Calculated properties

GeScBiTe4 (I-4m2) by PET-OMAD-S (machine-learned potential) → highest zone-center phonon frequency of the computed cell 221.3 1/cm
Ga2In2S3Te (#160) by PBE+D3(BJ) → highest zone-center phonon frequency of the computed cell 294.5 1/cm
LaN (#225) by PET-OMat-S+D3(BJ) (machine-learned potential) → highest zone-center phonon frequency of the computed cell 260.9 1/cm
γ-BrCu (#216) by vdW-DF-cx → highest zone-center phonon frequency of the computed cell 177.6 1/cm
Tl3AsSe3 (R3m) by r2SCAN meta-GGA → highest zone-center phonon frequency of the computed cell 242.7 1/cm
AlAsGaSb (#160) by DFT-LDA → highest zone-center phonon frequency of the computed cell 338.5 1/cm
3C-CSi by GFN1-xTB (tight binding) → highest zone-center phonon frequency of the computed cell 712.9 1/cm
CuPt-ordered Ga0.5Al0.5As by PET-MAD-S 1.6 (machine-learned potential) → highest zone-center phonon frequency of the computed cell 384.0 1/cm
ordered ScAs0.5P0.5 (#123) by PET-OMat-S (machine-learned potential) → highest zone-center phonon frequency of the computed cell 271.4 1/cm, E_mix (ref. ScAs and ScP, both Fm-3m) 12.37 meV atom⁻¹
Cd3Nb2PSb3 (#160) by PET-OMAD-S (machine-learned potential) → highest zone-center phonon frequency of the computed cell 427.0 1/cm
HfN4Sn2 (#11) by PET-OMat-S (machine-learned potential) → highest zone-center phonon frequency of the computed cell 772.7 1/cm
GeLi4OS3 (#36) by DFT (PBE) → highest zone-center phonon frequency of the computed cell 599.9 1/cm, orientationally averaged effective hole mass (harmonic average) 0.858 m_e